* amorphous InGaZnO4 of low density (4.75 g/cm³), O atom (bonded to 1 In, 1 Ga and 1 Zn; to 2 In, 1 Ga and 1 Zn without the defect; 3.86 Å from the defect) at an O vacancy holding two H (charge +2; as one H on metal and a hydroxyl; the missing O was bonded to 2 In and 1 Zn; nearest metals In at 2.0 Å, Zn at 2.5 Å, Zn at 2.8 Å, Zn at 3.7 Å and Ga at 4.0 Å): HSE06 on r²SCAN geometries (remark: such values missed their lab check; a learned potential made the glass; includes a lasting rearrangement of the glass) nuclear quadrupole coupling constant C_Q of ¹⁷O 5.10 MHz
* amorphous 2:2:1 indium-gallium-zinc oxide, O atom (bonded to 1 In, 1 Ga and 1 Zn; 3.50 Å from the defect) at interstitial H (charge -1; as a hydroxyl; nearest metals Ga at 2.4 Å, Zn at 2.6 Å, Zn at 2.6 Å, In at 2.8 Å and Ga at 2.9 Å): HSE06 on r²SCAN geometries (remark: such values missed their lab check; a learned potential made the glass; it may ionize in a larger cell; metals trap two of the electrons, and in HSE06 such forms are almost never as stable as charge +1) nuclear quadrupole coupling constant C_Q of ¹⁷O 5.33 MHz
* amorphous 1:1:4 indium-gallium-zinc oxide, O atom (bonded to 1 Ga and 3 Zn; 3.17 Å from the defect) at an O vacancy holding one H (charge -1; as H on metal; the missing O was bonded to 4 Zn; nearest metals Zn at 1.9 Å, Zn at 2.1 Å, Zn at 2.1 Å, Zn at 2.8 Å and Zn at 3.0 Å): HSE06 on r²SCAN geometries (remark: such values missed their lab check; a learned potential made the glass; it may ionize in a larger cell; metals trap two of the electrons, and in HSE06 such forms are almost never as stable as charge +1) nuclear quadrupole coupling constant C_Q of ¹⁷O 3.12 MHz
* amorphous 2:1:1 indium-gallium-zinc oxide, O atom (bonded to 2 In and 2 Ga; 3.01 Å from the defect) at an O vacancy (charge 0; the missing O was bonded to 2 In and 2 Zn; nearest metals In at 1.3 Å, In at 1.8 Å, Zn at 2.3 Å, Zn at 2.7 Å and Ga at 3.5 Å): r2SCAN (remark: such values missed their lab check; a learned potential made the glass; includes a lasting rearrangement of the glass; the sign means little, as η is near 1) nuclear quadrupole coupling constant C_Q of ¹⁷O 2.38 MHz, quadrupolar asymmetry 0.99
* amorphous oxide of In and Zn in the atomic ratio 1:1, O atom (bonded to 2 In and 2 Zn at 1.94 to 2.34 Å), quenched structure 3, no defects: r²SCAN with semicore states (remark: such values missed their lab check; a learned potential made the glass) nuclear quadrupole coupling constant C_Q of ¹⁷O -1.77 MHz
* amorphous 4:2:3 indium-gallium-zinc oxide, O atom (bonded to 3 In; to 4 In without the defect; 3.56 Å from the defect) at an O vacancy (charge 0; the missing O was bonded to 4 In; nearest metals In at 2.2 Å, In at 2.2 Å, In at 2.4 Å, In at 2.4 Å and In at 3.1 Å): HSE06 on r²SCAN geometries (remark: such values missed their lab check; a learned potential made the glass; the sign means little, as η is near 1) nuclear quadrupole coupling constant C_Q of ¹⁷O -4.98 MHz
* amorphous In-Ga-Zn oxide (In:Ga:Zn = 3:1:2), O atom (bonded to 3 In and 1 Zn; 3.75 Å from the defect) at interstitial H (charge +1; as a hydroxyl; nearest metals In at 2.6 Å, In at 2.6 Å, In at 2.7 Å, In at 3.1 Å and In at 3.3 Å): LAK on r²SCAN geometries (remark: such values missed their lab check; a learned potential made the glass) nuclear quadrupole coupling constant C_Q of ¹⁷O -1.42 MHz
* amorphous 1:3:2 indium-gallium-zinc oxide, O atom (bonded to 2 Ga and 1 Zn; to 2 Ga without the defect; 3.32 Å from the defect) at an O vacancy (charge 0; the missing O was bonded to 1 In, 1 Ga and 1 Zn; nearest metals Zn at 1.5 Å, Ga at 1.6 Å, In at 2.5 Å, Ga at 3.1 Å and Ga at 3.1 Å): r2SCAN (remark: such values missed their lab check; a learned potential made the glass) nuclear quadrupole coupling constant C_Q of ¹⁷O 4.94 MHz, quadrupolar asymmetry 0.65